DFT results

r2SCAN on HSE06 geometries gives the (As_N + Fe_Ga) complex in wurtzite gallium(III) nitride in #186 (charge 0, spin 5/2, about C3v symmetry, nucleus: Ga with 4 N at 1.96 to 1.97 Å, 5.62 Å from the atom with the most spin) an e²qQ/h for ⁶⁹Ga of 5.75 MHz and a spin-up minus spin-down electron count in the atom's Voronoi cell of 0.004 electrons.